Computed values

| compound | case | method | remark | segregation energy at the most stable site, relative to an interstitial site in bulk NiSi₂ (negative = favourable) [eV] |
|---|---|---|---|---|
| interstitial H at the coincidence interface of Si-terminated NiSi2(111) with O-terminated α-quartz SiO2(0001) | 0.88 nm² of interface per solute atom, surface cell ratio 7:4, relative rotation 19.1°, residual SiO₂ strain 2.4% / 2.4% | DFT-PBEsol | not checked against measurements; an idealized interface, with no sites tried inside the SiO2; the partner has distorted | -1.65 |